Formula & Space group & Case & Theory & Remark & Zr 3d XPS binding energy shift from the pristine host (initial-state approximation, one atom 3.0 Å away from the defect center) [eV] & Zr 3d XPS binding energy shift from the pristine host (initial-state approximation, one atom 3.4 Å away from the defect center) [eV] & Zr 3d XPS binding energy shift from the pristine host (initial-state approximation, one atom 3.5 Å away from the defect center) [eV] & Zr 3d XPS binding energy shift from the pristine host (initial-state approximation, one atom 4.0 Å away from the defect center) [eV] \\
\hline
HfZrO4 & Pc & vacancy of Hf next to a vacancy of O, polar orthorhombic phase, Hf and Zr in alternate (001) planes, charge -2, on the O site with 2 Hf at 2.04 to 2.13 Å and 1 Zr at 2.17 Å & DFT (r2SCAN) & such values missed their lab check, which had only other elements & -0.12 & -0.46 & -0.60 & -0.63 \\